Calculations on C24H28N2O4 (space group C2/c) with r2SCAN+rVV10 yield an electron band mass of 1.75 m_e.

Calculations on a nanosheet of InGa₂TeSe₂ (uniaxially strained in-plane by +1%, normal to a shortest lattice vector) with r²SCAN yield an electron band mass of 0.17 m_e.

Calculations on BaHfSb₂O₈ (space group P-3m1) with HSE yield an electron band mass of 0.44 m_e.

Calculations on titanite-type CaGe₂O₅ (space group C2/c) (under biaxial strain of +1.2% in the (100) plane) with r²SCAN yield an electron band mass of 0.34 m_e.

Calculations on Na2BaNb2O7 (space group I4/mmm) with TASK yield an electron band mass of 0.49 m_e.

With DFT-LDA, we obtain for TaVO₅ (space group Pmc2₁) (under biaxial strain of +4.5% in the (001) plane) an electron band mass of 1.36 m_e.

Calculations on gahnite (zinc aluminate) (under biaxial strain of +2.4% in the (111) plane) with r²SCAN yield an electron band mass of 0.36 m_e.

With GGA-PBEsol, we obtain for ZrTiNi₂Si₂ (space group P-4m2) (remark: doubtful) an electron band mass of 0.71 m_e.